{"formula": "Nb2WSi6", "sg": "C222", "case": "same cell size and shape as V2WSi6", "xc": "PBEsol+DMFT", "largest persistent d-electron local moment in the paramagnet [Bohr magnetons]": 0.062, "largest unscreened (instantaneous) d-shell local moment [Bohr magnetons]": 1.696, "quasiparticle mass enhancement": 1.043}